DFT results

GGA-PBE predicts that tetragonal SrPd2As2 in I4/mmm has a density of 7.324 g/cm³, a mean distance to the nearest neighbour of 2.735 Å, a lattice constant a of 4.440 Å, a lattice constant c of 10.36 Å and a mean distance from the Sr site to its 16 nearest neighbours of 3.403 Å. In experiments on it, a = 4.383, c = 10.179 Å.

PET-OMat-S (machine-learned potential) predicts that tetragonal ordered Ta0.5Nb0.5P4 in P4/mmm (remark: without LO-TO splitting) has a top optical phonon of 415 cm⁻¹.

rev-vdW-DF2 gives trigonal InAlSeTe in P3m1 a volume of 30.5 Å³ per atom.

HSE06 hybrid DFT predicts that tetragonal ordered In0.5Al0.5P in P-4m2 has a computed smallest direct gap of 2.547 eV. Measurements on In0.5Al0.5P (alloy, F-43m) find a smallest direct gap of 2.61 eV (film, 6e+17 carriers per cm³, p-type cladding layer in laser structure, photoreflectance).

GW (G0W0 from PBE) predicts that orthorhombic ordered Sn0.5Si0.5O2 in Cmmm has a computed band gap of 4.14 eV.

LAK predicts that tetragonal NbSi2C3 in I-4m2 (uniaxial strain ∥ [001]: -3%, transverse dimensions constant) has a density of states within about 0.2 eV of the Fermi level of 0.414 states/eV per atom.

r2SCAN0 gives cubic BaSrHf2O6 in Fm-3m (remark: doubtful: it includes the strain energy of another functional's geometry) an energy relative to the P4/mmm order with 33% unlike pairs of 4.634 meV/atom.

PBE+D3(BJ) gives monoclinic SnGeSi6O16 in C2 (+1% biaxial strain parallel to (010)) a hole mass (harmonic mean over directions) of 2.913 m_e.

GGA-PBE predicts that WIrO6 in P4/mmm (-1% biaxial strain in the (100) plane) has a density of states within about 0.2 eV of the Fermi level of 0.391 states/eV per atom, an energy relative to the unstrained cell of 3.591 meV/atom and a mean in-plane stress, positive in tension of -4.124 GPa.

r2SCAN meta-GGA gives rock-salt SnAs (P = 1 GPa) a density of states within about 0.2 eV of the Fermi level of 0.299 states/eV per atom and a mean Fermi velocity of 15.44 10⁵ m/s.

PET-OMat-S (machine-learned potential) predicts that O3-NaScO2 (remark: without LO-TO splitting) has a top optical phonon of 515 cm⁻¹.

r2SCAN meta-GGA predicts that tetragonal GeSb2Te4 in I-4m2 (remark: doubtful: it includes the strain energy of another functional's geometry) has an energy of formation of 0.02 eV per atom. As measured, GeSb2Te4 (layered tetradymite-like, R-3m) has a formation enthalpy of -0.1172 eV/atom (298 K, silver-saturated, extrapolated from 455-505 K, EMF of galvanic cells).